First-principles data

* clean (100) surface of TiN, reaction Ru(EtCp)2 → C14H17Ru* + H* (by C-H scission, on the surface's metal atoms; Ru(EtCp)2 = bis(ethylcyclopentadienyl)ruthenium) at a full inhibitor layer of diethyl sulfide (bound by Et2S → C2H5S* + C2H5*; 2.2 per nm²), less one molecule per cell,, 1.78 nm² of surface per supercell: rev-vdW-DF2//r²SCAN+rVV10 (remark: not checked against measurements; other bonds change too; the inhibitors move aside, over an unknown barrier) reaction energy (from the separated reactants to the adsorbed products) 0.19 eV
* Mo(cht)(CO)₃-dosed a-HfO₂, 6.7 OH/nm², i.e. Mo(cht)(CO)₃ → Mo(cht)(CO)₂* + CO, reaction Mo(cht)(CO)2* + H2 → Mo(cht)(CO)(H2)* + CO (with further changes of bonds), 1.19 nm² of surface per supercell: optB88-vdW//r²SCAN+rVV10 (remark: not checked against measurements; one patch of a glass that a learned potential made; the precursor's own reaction is doubtful; the reference surface relaxed to a lower form; the surface rearranged as it relaxed) reaction energy (from the separated reactants to the adsorbed products) 1.44 eV